Formula & Space group & System & Functional & Remark & Binding energy (positive if they attract) [eV] \\
\hline
ruthenium metal (Ru) & P6$_3$/mmc, #194 & substitutional-interstitial Si-N pair (Si on the Ru site), supercell of 96 sites, d$_{pair}$ = 1.71 Å, no host neighbors in common, CN(N–Ru) = 4 & PBEsol on rescaled r2SCAN geometries & not checked against measurements; the interaction reaches far, so further shells and periodic images may matter & 0.414 \\
molybdenum (Mo) & Im-3m, #229 & substitutional-interstitial Cu-C pair (Cu on the Mo site), separated by 3.52 Å, 2 host atoms adjacent to both, 6 Mo around C, 108-site supercell & r2SCAN & not checked against measurements; the interaction reaches far, so further shells and periodic images may matter & 0.184 \\